Simulation summary

compound	space group	method	mixing energy relative to Ga2AlP3 and In2AlP3 in the Imm2 structure [meV atom⁻¹]
InGaAlP3	Cm, monoclinic	DFT (r2SCAN)	7.167